Relaxed structures from a DFT study of interstitial O near the interface of amorphous Al2O3 on amorphous In3GaZn2O8

They can include metastable forms and reference structures, such as a clean host or a free molecule. Learned potentials proposed many of the starting structures, and made any amorphous part.

A periodic cell (Al52Ga10In30O159Zn20), relaxed in r2SCAN:
271
Lattice="11 0 0 0 11 0 0 0 26.1985" pbc="T T T"
O 0.35 10.069 0.21
O 7.546 9.472 0.255
In 8.251 3.518 0.401
In 2.557 3.744 0.644
O 5.551 7.157 0.635
Zn 6.954 0.24 0.825
Zn 3.617 0.338 0.791
O 9.229 5.185 1.016
Ga 5.734 5.265 1.058
In 3.476 7.451 1.111
In 9.402 9.111 1.092
O 5.981 3.195 1.161
O 1.327 7.732 1.167
O 3.856 5.215 1.423
In 0.095 6.032 1.429
Zn 0.052 2.426 1.629
O 9.185 2.239 1.717
O 3.281 9.672 1.745
O 3.3 2.042 1.916
Zn 1.346 9.719 1.961
O 1.042 3.981 2.275
O 5.853 0.111 2.433
O 9.444 7.492 2.416
O 0.869 0.793 2.562
O 8.851 10.529 2.569
Zn 8.458 5.73 2.722
In 5.335 2.12 2.8
O 6.527 5.629 2.767
O 3.942 7.258 3.174
Zn 4.125 5.187 3.425
Ga 10.327 0.1 3.502
Ga 2.345 1.547 3.469
Zn 8.87 2.733 3.539
O 0.572 6.512 3.619
O 0.239 9.442 3.624
In 4.288 9.459 3.576
O 7.164 1.969 3.944
O 9.44 4.508 4.02
Ga 10.191 7.732 4.125
O 4.71 3.524 4.207
O 6.156 8.922 4.214
In 7.264 10.699 4.151
O 3.556 0.382 4.275
In 0.648 4.438 4.321
Zn 2.315 7.123 4.295
O 10.046 1.504 4.606
In 6.413 6.887 4.583
O 2.657 5.292 4.832
O 1.774 2.584 4.878
O 8.539 7.128 5.016
O 2.95 8.727 5.213
Zn 1.178 9.491 5.361
In 6.311 2.886 5.628
O 8.841 10.16 5.571
O 6.845 5 5.697
O 10.851 8.096 5.896
O 6.335 0.491 5.98
Zn 4.303 0.521 6.052
In 8.958 4.994 6.066
In 3.139 3.894 6.202
O 0.113 4.839 6.314
O 5.144 6.929 6.275
In 9.15 1.04 6.468
Zn 1.175 1.581 6.49
O 4.52 2.391 6.626
O 8.13 2.951 6.744
O 1.21 10.656 6.846
In 8.883 8.41 6.852
Zn 0.387 6.565 7.075
In 3.878 8.267 7.119
Zn 5.845 5.479 7.328
O 10.619 1.959 7.499
O 4.287 10.318 7.621
O 2.121 2.816 7.719
O 9.358 6.423 7.653
O 1.796 7.761 7.842
O 7.144 8.737 7.965
In 6.426 10.757 7.993
O 4.159 4.726 8.101
Ga 0.93 9.463 8.189
O 8.349 0.55 8.378
In 3.979 2.561 8.716
O 10.176 9.135 8.742
In 7.761 2.765 8.84
O 5.927 1.692 8.906
O 6.825 4.824 8.926
In 0.374 2.988 9.082
O 4.349 8.042 9.233
Zn 8.652 5.583 9.255
O 9.443 3.829 9.68
Zn 2.275 7.503 9.796
O 1.82 9.654 9.811
In 6.538 8.143 9.879
In 3.954 10.122 9.857
O 3.251 1.1 10.072
In 4.854 5.197 10.079
In 9.242 0.065 10.173
O 6.077 10.186 10.219
Ga 10.15 8.032 10.302
O 10.842 1.326 10.37
O 1.882 3.619 10.364
O 8.483 7.193 10.383
O 0.51 6.84 10.486
Zn 1.455 0.4 10.659
O 4.667 3.242 10.715
Zn 5.964 1.653 10.92
O 7.939 1.673 10.863
O 3.2 6.299 11.051
O 5.973 6.544 11.184
O 9.798 9.497 11.46
Ga 3.054 2.615 11.566
In 1.463 5.222 11.722
In 9.205 2.973 11.836
O 3.742 9.566 11.987
Zn 7.847 6.43 12.142
In 4.383 7.505 12.336
O 2.088 1.145 12.386
O 10.849 3.998 12.356
O 7.911 4.55 12.534
O 5.255 1.24 12.669
Zn 5.554 10.358 12.733
O 2.908 3.964 12.819
O 6.133 8.538 12.79
O 9.969 1.437 13.252
O 0.791 8.555 13.325
Ga 9.983 8.965 13.269
O 8.691 7.618 13.451
Ga 0.763 1.518 13.59
In 2.465 9.85 13.573
O 0.995 5.734 13.804
O 3.167 7.58 14.015
Al 10.979 4.349 14.062
Ga 5.884 2.041 14.191
O 5.662 3.889 14.191
Al 7.49 4.237 14.219
Zn 3.817 4.421 14.362
O 7.689 2.446 14.451
Al 1.34 7.259 14.509
In 7.178 8.598 14.576
O 6.377 10.564 14.631
O 1.213 0.084 14.681
O 0.913 2.987 14.686
O 9.412 9.983 14.757
O 9.457 4.59 14.896
In 9.108 1.081 15.178
O 7.262 5.69 15.338
O 10.683 7.742 15.26
O 3.022 9.463 15.662
O 4.077 5.794 15.844
O 5.221 1.6 15.925
Al 3.65 7.69 15.879
O 5.614 7.73 15.917
Al 8.936 5.876 15.975
O 1.952 6.88 16.148
O 3.006 3.561 16.244
Al 6.136 0.099 16.276
Al 9.828 9.014 16.263
Al 1.794 10.589 16.329
Al 1.194 2.675 16.424
Al 5.772 5.884 16.378
O 10.195 7.054 16.494
O 10.367 2.08 16.628
O 8.09 8.567 16.555
Al 2.372 5.228 16.681
O 7.814 0.405 16.791
O 2.041 1.223 16.931
Al 4.519 2.892 16.959
O 0.255 9.834 17.008
O 0.655 4.286 17.096
O 5.715 4.205 17.226
O 5.479 9.879 17.37
Al 9.749 3.506 17.472
O 8.838 5.06 17.525
Al 6.564 8.326 17.458
O 3.827 7.804 17.847
O 8 2.83 17.88
O 6.633 6.461 17.93
Al 7.232 4.402 18.133
O 2.582 10.303 18.22
Al 7.904 1.177 18.372
O 2.556 5.335 18.437
Al 4.086 9.451 18.357
O 4.204 2.074 18.471
Al 0.811 9.654 18.718
Al 2.534 1.187 18.75
O 1.424 2.595 18.949
Al 2.701 6.994 18.947
Al 1.116 4.39 19.077
O 6.445 0.595 19.189
O 10.152 3.474 19.235
O 1.317 8.023 19.163
O 6.823 8.592 19.228
O 10.146 9.108 19.331
O 9.325 0.881 19.393
O 0.02 5.75 19.449
O 0.779 0.224 19.634
Al 10.879 1.865 19.627
Al 7.194 6.847 19.662
O 7.465 4.763 19.87
Al 10.651 7.444 19.903
Al 5.067 1.574 19.982
Al 9.414 5.047 19.973
O 8.904 6.818 20.017
O 4.517 9.394 20.148
Al 6.367 10.02 20.308
Al 9.472 10.364 20.31
O 3.356 0.91 20.418
O 3.412 6.819 20.551
O 1.819 4.362 20.927
O 5.914 6.435 20.853
O 5.899 2.868 20.974
O 7.954 10.236 21.1
Al 6.119 4.678 21.314
Al 4.807 7.801 21.298
O 5.557 0.397 21.415
O 0.398 1.919 21.365
Al 0.929 0.207 21.531
Al 3.781 10.515 21.506
O 0.139 7.435 21.623
O 2.065 9.849 21.58
O 9.812 4.659 21.655
Al 2.928 5.54 21.659
O 10.386 10.42 21.796
O 6.148 8.814 21.976
Al 1.366 3.13 22.105
O 4.35 4.61 22.21
Al 6.483 1.715 22.309
Al 1.678 8.175 22.404
Al 0.1 5.774 22.542
O 3.612 8.291 22.593
O 8.149 2.293 22.699
Al 7.531 9.588 22.681
O 7.161 4.872 22.83
O 1.879 6.337 22.832
O 2.755 2.431 23.014
Al 8.789 4.086 22.981
O 3.966 10.93 23.322
O 0.635 4.077 23.352
O 1.012 0.423 23.483
Al 4.128 3.43 23.519
O 8.941 8.897 23.506
Al 10.411 9.99 23.481
O 7.02 0.092 23.601
O 5.571 2.412 23.697
O 9.818 5.897 23.801
Al 2.646 0.888 23.914
O 0.712 8.803 23.878
O 4.97 6.431 24.102
Al 6.519 5.758 24.245
Al 4.112 7.904 24.222
Al 8.503 1.481 24.268
Al 9.215 7.375 24.449
Al 5.396 10.799 24.372
O 9.809 0.323 24.599
O 9.317 3.366 24.606
O 5.36 9.092 24.829
O 7.52 7.103 24.866
Al 0.041 3.874 24.974
O 3.987 3.398 25.303
Al 0.52 0.619 25.377
O 2.79 8.051 25.359
O 2.341 0.654 25.593
Al 5.667 2.595 25.602
O 6.564 4.594 25.578
Al 0.996 8.406 25.638
O 7.44 1.786 25.669
O 5.172 0.769 25.843
O 10.235 7.772 25.826
Al 6.519 8.207 25.845
O 0.436 2.349 25.867
O 1.001 4.968 25.98

A periodic cell (Al52Ga10In30O159Zn20), relaxed in r2SCAN:
271
Lattice="11 0 0 0 11 0 0 0 26.1985" pbc="T T T"
O 7.547 9.48 0.248
O 0.344 10.075 0.213
In 8.253 3.529 0.393
In 2.558 3.742 0.645
O 5.547 7.166 0.631
Zn 6.954 0.248 0.817
Zn 3.624 0.332 0.783
O 9.229 5.192 1.018
Ga 5.734 5.274 1.054
In 3.47 7.452 1.109
In 9.4 9.11 1.086
O 5.985 3.202 1.155
O 1.318 7.736 1.167
O 3.856 5.216 1.42
In 0.095 6.033 1.427
Zn 0.047 2.425 1.629
O 9.18 2.243 1.711
O 3.28 9.67 1.744
O 3.301 2.035 1.916
Zn 1.345 9.72 1.961
O 1.042 3.979 2.272
O 5.851 0.114 2.425
O 9.441 7.496 2.417
O 0.864 0.793 2.559
O 8.85 10.525 2.569
Zn 8.457 5.73 2.725
In 5.342 2.124 2.79
O 6.525 5.632 2.764
O 3.928 7.252 3.174
Zn 4.118 5.178 3.424
Ga 10.328 0.095 3.5
Ga 2.344 1.539 3.468
Zn 8.864 2.723 3.536
O 0.564 6.506 3.622
O 0.241 9.44 3.631
In 4.275 9.444 3.582
O 7.161 1.96 3.949
O 9.435 4.498 4.018
Ga 10.186 7.731 4.129
In 7.258 10.689 4.146
O 4.709 3.516 4.203
O 6.149 8.91 4.203
O 3.53 0.355 4.28
In 0.643 4.428 4.317
Zn 2.306 7.112 4.3
O 10.039 1.493 4.607
In 6.41 6.877 4.585
O 2.653 5.28 4.833
O 1.766 2.573 4.88
O 8.534 7.117 5.018
O 2.942 8.707 5.229
Zn 1.176 9.484 5.37
In 6.302 2.869 5.632
O 8.825 10.142 5.577
O 6.841 4.985 5.694
O 10.84 8.09 5.904
Zn 4.291 0.496 6.05
O 6.319 0.469 5.975
In 8.952 4.973 6.067
In 3.126 3.883 6.208
O 0.107 4.824 6.31
O 5.148 6.921 6.282
In 9.146 1.024 6.468
Zn 1.164 1.572 6.497
O 4.504 2.369 6.614
O 8.121 2.933 6.747
In 8.866 8.391 6.858
O 1.181 10.643 6.861
Zn 0.375 6.55 7.066
In 3.871 8.244 7.133
Zn 5.848 5.464 7.329
O 10.606 1.96 7.501
O 4.273 10.295 7.621
O 2.114 2.801 7.728
O 9.353 6.404 7.657
O 1.78 7.736 7.855
O 7.14 8.713 7.992
In 6.417 10.733 7.988
O 4.158 4.704 8.09
Ga 0.916 9.441 8.198
O 8.345 0.524 8.372
In 3.982 2.529 8.704
In 7.767 2.743 8.849
O 10.164 9.115 8.77
O 5.933 1.675 8.893
O 6.823 4.799 8.925
In 0.363 2.968 9.096
Zn 8.644 5.561 9.258
O 4.337 8.021 9.255
O 9.436 3.809 9.703
Zn 2.253 7.454 9.799
O 1.8 9.626 9.821
In 6.527 8.142 9.921
In 3.933 10.098 9.861
O 3.236 1.075 10.059
In 4.85 5.156 10.073
In 9.242 0.027 10.158
O 6.056 10.195 10.198
Ga 10.145 8.001 10.321
O 10.827 1.301 10.379
O 1.858 3.601 10.381
O 8.475 7.171 10.395
O 0.505 6.822 10.558
Zn 1.441 0.37 10.672
O 4.663 3.2 10.698
Zn 5.964 1.588 10.91
O 7.943 1.63 10.868
O 3.183 6.243 11.035
O 5.969 6.499 11.184
Ga 3.048 2.576 11.548
O 9.81 9.474 11.483
In 1.462 5.169 11.778
In 9.204 2.903 11.876
O 3.695 9.552 11.99
Zn 7.835 6.358 12.123
In 4.355 7.476 12.294
O 2.072 1.137 12.367
O 10.835 3.941 12.418
O 7.956 4.514 12.581
O 5.292 1.264 12.698
O 6.089 8.553 12.707
O 2.939 3.913 12.809
Zn 5.479 10.372 12.808
O 9.977 1.319 13.297
Ga 9.894 8.936 13.275
O 8.62 7.597 13.444
O 0.656 8.45 13.534
Ga 0.784 1.449 13.613
In 2.404 9.667 13.586
O 1.061 5.593 13.892
O 3.116 7.535 13.955
Al 10.961 4.265 14.133
Ga 5.932 2.103 14.197
O 5.724 3.953 14.27
Al 7.608 4.265 14.301
Zn 3.819 4.372 14.351
O 7.744 2.441 14.465
In 7.047 8.476 14.541
O 6.373 10.472 14.649
O 1.25 0.005 14.671
O 0.906 2.9 14.722
Al 1.084 7.114 14.666
O 9.447 9.83 14.874
O 9.453 4.575 14.994
In 9.133 1.023 15.232
O 7.322 5.801 15.324
O 10.484 7.177 15.54
O 3.086 9.43 15.655
O 4.019 5.744 15.81
Al 3.607 7.654 15.752
O 5.465 7.664 15.843
O 5.236 1.579 15.893
Al 9.058 6.108 15.966
O 1.965 6.927 16.21
Al 10.122 8.811 16.18
Al 6.134 0.067 16.274
O 3.006 3.53 16.263
Al 5.753 5.807 16.271
Al 1.887 10.566 16.312
Al 1.215 2.666 16.474
O 7.616 8.671 16.624
O 10.384 2.082 16.684
Al 2.381 5.216 16.673
O 7.796 0.449 16.789
O 2.07 1.198 16.914
Al 4.538 2.867 16.933
O 0.667 4.337 17.035
O 8.777 7.874 16.969
O 0.407 9.707 16.971
O 5.745 4.172 17.15
Al 9.757 3.591 17.397
O 5.381 9.916 17.38
O 8.895 5.172 17.496
Al 6.108 8.192 17.546
O 8.027 2.911 17.847
O 6.53 6.402 17.919
O 4 7.817 17.949
Al 7.253 4.499 18.072
O 2.579 10.324 18.233
Al 7.902 1.252 18.351
O 2.571 5.35 18.43
Al 4.054 9.504 18.434
O 4.218 2.078 18.459
Al 2.542 1.214 18.741
Al 0.862 9.665 18.729
O 1.431 2.634 18.861
Al 2.768 6.997 18.957
Al 1.107 4.429 19.067
O 6.458 0.626 19.178
O 10.188 3.538 19.184
O 1.385 8.037 19.17
O 6.675 8.548 19.244
O 10.21 9.149 19.341
O 9.319 0.928 19.38
O 0.029 5.809 19.423
O 0.788 0.268 19.596
Al 10.878 1.908 19.565
Al 7.193 6.85 19.655
O 7.481 4.811 19.834
Al 9.418 5.095 19.937
Al 10.662 7.484 19.913
Al 5.082 1.603 19.974
O 8.906 6.87 20.026
O 4.489 9.446 20.197
Al 6.355 10.036 20.295
Al 9.479 10.404 20.283
O 3.357 0.955 20.418
O 3.441 6.822 20.57
O 1.819 4.384 20.911
O 5.933 6.448 20.883
O 5.918 2.899 20.962
O 7.958 10.203 21.052
O 0.409 1.962 21.31
Al 6.132 4.7 21.311
Al 4.821 7.819 21.32
O 5.571 0.433 21.408
Al 0.922 0.251 21.508
Al 3.774 10.562 21.514
O 9.82 4.688 21.623
O 0.146 7.469 21.628
O 2.056 9.889 21.574
Al 2.933 5.55 21.666
O 10.373 10.478 21.783
O 6.136 8.845 22.005
Al 1.363 3.154 22.093
O 4.351 4.617 22.213
Al 6.497 1.749 22.3
Al 1.686 8.201 22.406
Al 0.097 5.796 22.527
O 3.598 8.311 22.602
O 8.163 2.316 22.691
Al 7.546 9.605 22.66
O 7.171 4.883 22.829
O 1.873 6.349 22.828
O 2.748 2.454 23.011
Al 8.812 4.123 22.974
O 0.621 4.09 23.341
O 3.968 10.96 23.318
O 1.005 0.463 23.467
Al 4.13 3.439 23.518
O 8.954 8.916 23.487
Al 10.418 10.019 23.463
O 7.037 0.108 23.586
O 5.577 2.427 23.69
O 9.798 5.912 23.773
Al 2.64 0.909 23.911
O 0.721 8.837 23.875
O 4.972 6.452 24.092
Al 6.521 5.773 24.238
Al 4.107 7.921 24.225
Al 8.509 1.497 24.258
Al 9.211 7.393 24.432
Al 5.407 10.813 24.357
O 9.811 0.337 24.597
O 9.325 3.383 24.604
O 5.348 9.112 24.836
O 7.518 7.123 24.857
Al 0.051 3.872 24.971
O 3.987 3.399 25.302
Al 0.519 0.624 25.376
O 2.783 8.052 25.361
O 2.339 0.645 25.586
Al 5.67 2.602 25.596
O 6.563 4.611 25.575
Al 0.991 8.417 25.635
O 7.443 1.798 25.659
O 5.178 0.778 25.834
O 10.234 7.777 25.81
Al 6.513 8.22 25.84
O 0.446 2.353 25.868
O 1.004 4.971 25.976

A periodic cell (Al52Ga10In30O159Zn20), relaxed in r2SCAN:
271
Lattice="11 0 0 0 11 0 0 0 26.1985" pbc="T T T"
O 0.341 10.066 0.207
O 7.542 9.471 0.251
In 8.248 3.519 0.395
In 2.554 3.745 0.642
O 5.548 7.158 0.635
Zn 6.948 0.238 0.822
Zn 3.608 0.337 0.785
O 9.223 5.186 1.016
Ga 5.732 5.265 1.056
In 3.472 7.451 1.109
In 9.399 9.108 1.085
O 5.976 3.193 1.159
O 1.321 7.73 1.164
O 3.853 5.215 1.422
In 0.089 6.03 1.422
Zn 0.049 2.424 1.623
O 9.182 2.24 1.712
O 3.276 9.672 1.743
O 3.295 2.039 1.914
Zn 1.341 9.716 1.957
O 1.038 3.981 2.271
O 5.85 0.109 2.433
O 9.441 7.493 2.413
O 0.865 0.793 2.559
O 8.848 10.526 2.567
Zn 8.453 5.731 2.721
In 5.332 2.119 2.798
O 6.522 5.629 2.767
O 3.937 7.258 3.172
Zn 4.124 5.186 3.424
Ga 10.324 0.099 3.499
Ga 2.34 1.545 3.468
Zn 8.866 2.733 3.533
O 0.569 6.511 3.617
O 0.237 9.443 3.624
In 4.284 9.457 3.575
O 7.162 1.969 3.944
O 9.437 4.508 4.018
Ga 10.19 7.733 4.122
In 7.262 10.698 4.15
O 4.708 3.522 4.207
O 6.151 8.921 4.216
O 3.55 0.378 4.275
In 0.646 4.436 4.317
Zn 2.312 7.122 4.294
O 10.043 1.505 4.602
In 6.41 6.886 4.584
O 2.655 5.29 4.831
O 1.771 2.582 4.879
O 8.537 7.129 5.014
O 2.946 8.724 5.216
Zn 1.176 9.492 5.362
In 6.309 2.884 5.628
O 8.839 10.162 5.57
O 6.843 4.999 5.697
O 10.848 8.097 5.895
O 6.332 0.491 5.979
Zn 4.3 0.516 6.051
In 8.956 4.994 6.064
In 3.137 3.893 6.202
O 0.111 4.838 6.311
O 5.141 6.927 6.277
In 9.149 1.044 6.464
Zn 1.173 1.583 6.497
O 4.516 2.387 6.625
O 8.128 2.953 6.747
O 1.207 10.656 6.849
In 8.88 8.411 6.851
Zn 0.385 6.565 7.067
In 3.876 8.265 7.121
Zn 5.847 5.478 7.33
O 10.616 1.963 7.503
O 9.359 6.423 7.65
O 4.285 10.314 7.621
O 2.12 2.82 7.726
O 1.791 7.758 7.848
O 7.142 8.736 7.965
In 6.423 10.756 7.992
O 4.162 4.721 8.103
Ga 0.931 9.464 8.193
O 8.348 0.551 8.371
In 3.984 2.556 8.715
O 10.176 9.137 8.746
In 7.765 2.771 8.847
O 5.933 1.693 8.908
O 6.829 4.826 8.929
In 0.373 2.997 9.084
O 4.345 8.037 9.238
Zn 8.656 5.588 9.253
O 9.445 3.837 9.696
Zn 2.27 7.492 9.798
O 1.817 9.654 9.817
In 6.532 8.143 9.882
In 3.951 10.117 9.863
O 3.259 1.096 10.066
In 4.852 5.193 10.08
In 9.258 0.075 10.152
O 6.073 10.189 10.213
Ga 10.153 8.04 10.31
O 10.851 1.338 10.37
O 1.875 3.634 10.374
O 8.485 7.204 10.376
O 0.51 6.849 10.523
Zn 1.463 0.407 10.663
O 4.669 3.236 10.718
Zn 5.964 1.624 10.919
O 7.946 1.672 10.862
O 3.193 6.289 11.052
O 5.977 6.537 11.184
O 9.849 9.531 11.453
Ga 3.052 2.633 11.567
In 1.452 5.213 11.748
In 9.207 2.952 11.862
O 3.728 9.565 11.996
Zn 7.856 6.417 12.128
In 4.367 7.49 12.338
O 2.09 1.178 12.373
O 10.856 3.953 12.406
O 7.978 4.567 12.604
O 5.31 1.255 12.701
O 2.933 3.979 12.828
O 6.093 8.53 12.806
Zn 5.538 10.362 12.796
O 9.976 1.379 13.267
Ga 9.953 9.032 13.261
O 8.684 7.681 13.373
O 0.719 8.532 13.464
Ga 0.777 1.511 13.594
In 2.454 9.782 13.588
O 0.985 5.701 13.82
O 3.122 7.565 14.01
Al 10.969 4.323 14.113
Ga 5.937 2.097 14.202
O 5.72 3.944 14.248
Al 7.582 4.281 14.305
Zn 3.846 4.42 14.371
O 7.744 2.469 14.494
Al 1.27 7.216 14.549
In 7.168 8.534 14.576
O 6.426 10.524 14.641
O 1.248 0.071 14.664
O 0.911 2.96 14.713
O 9.46 9.936 14.827
O 9.491 4.606 15.025
In 9.132 1.044 15.207
O 7.331 5.76 15.382
O 10.387 7.387 15.369
O 3.058 9.46 15.665
O 5.252 1.596 15.915
O 4.059 5.801 15.853
Al 3.639 7.686 15.876
O 5.595 7.718 15.912
Al 9.027 6.002 16.074
O 3.015 3.556 16.249
O 1.918 6.897 16.16
Al 6.152 0.083 16.269
Al 9.829 8.933 16.32
Al 1.819 10.576 16.314
Al 5.779 5.878 16.367
Al 1.204 2.668 16.456
O 8.087 8.463 16.547
O 10.378 2.064 16.66
Al 2.368 5.227 16.68
O 7.829 0.369 16.806
O 2.059 1.206 16.918
O 10.266 7.118 16.871
Al 4.528 2.88 16.951
O 0.299 9.77 16.967
O 0.66 4.302 17.078
O 5.718 4.201 17.209
Al 9.73 3.514 17.442
O 5.489 9.867 17.366
Al 6.55 8.302 17.46
O 8.824 5.065 17.573
O 3.82 7.799 17.845
O 7.989 2.823 17.864
O 6.597 6.453 17.947
Al 7.222 4.398 18.135
O 2.593 10.294 18.215
Al 7.902 1.174 18.371
O 2.552 5.336 18.435
Al 4.094 9.443 18.353
O 4.21 2.063 18.464
Al 2.538 1.176 18.74
Al 0.824 9.642 18.699
O 1.425 2.593 18.901
Al 2.702 6.991 18.952
Al 1.109 4.39 19.067
O 6.444 0.592 19.188
O 10.159 3.474 19.21
O 1.324 8.024 19.183
O 6.822 8.588 19.226
O 10.145 9.111 19.301
O 9.323 0.879 19.39
O 0.023 5.753 19.452
O 0.785 0.221 19.601
Al 10.879 1.862 19.592
Al 7.185 6.841 19.665
O 7.45 4.756 19.875
Al 9.406 5.046 19.941
Al 10.647 7.446 19.896
Al 5.066 1.57 19.98
O 8.899 6.818 20.002
O 4.517 9.39 20.146
Al 6.366 10.015 20.306
Al 9.469 10.358 20.296
O 3.351 0.91 20.414
O 3.418 6.81 20.55
O 1.823 4.347 20.912
O 5.916 6.436 20.867
O 5.891 2.864 20.975
O 7.955 10.23 21.094
O 0.407 1.916 21.332
Al 6.116 4.675 21.314
Al 4.804 7.798 21.303
O 5.553 0.394 21.412
Al 0.931 0.205 21.504
Al 3.78 10.514 21.5
O 9.8 4.66 21.633
O 0.121 7.444 21.62
O 2.065 9.848 21.571
Al 2.923 5.53 21.65
O 10.392 10.415 21.775
O 6.142 8.816 21.978
Al 1.36 3.124 22.094
O 4.344 4.606 22.211
Al 6.48 1.713 22.308
Al 1.671 8.172 22.395
Al 0.083 5.774 22.521
O 3.603 8.285 22.593
O 8.145 2.293 22.694
Al 7.53 9.588 22.678
O 7.156 4.867 22.831
O 1.863 6.33 22.812
O 2.746 2.429 23.012
Al 8.788 4.091 22.972
O 0.619 4.07 23.336
O 3.961 10.928 23.317
O 1.002 0.423 23.468
Al 4.122 3.424 23.517
O 8.944 8.9 23.498
Al 10.415 9.996 23.465
O 7.016 0.092 23.597
O 5.565 2.406 23.696
O 9.803 5.894 23.784
Al 2.636 0.881 23.904
O 0.712 8.804 23.872
O 4.966 6.431 24.104
Al 6.516 5.758 24.243
Al 4.107 7.904 24.221
Al 8.5 1.483 24.263
Al 9.212 7.375 24.438
Al 5.391 10.799 24.367
O 9.805 0.323 24.589
O 9.313 3.366 24.601
O 5.352 9.093 24.828
O 7.516 7.106 24.859
Al 0.04 3.867 24.964
O 3.983 3.396 25.302
Al 0.512 0.615 25.37
O 2.784 8.046 25.357
O 2.333 0.643 25.583
Al 5.662 2.591 25.6
O 6.562 4.597 25.579
Al 0.99 8.404 25.633
O 7.436 1.785 25.666
O 5.167 0.766 25.841
O 10.232 7.766 25.817
Al 6.514 8.207 25.84
O 0.433 2.344 25.861
O 0.995 4.963 25.971
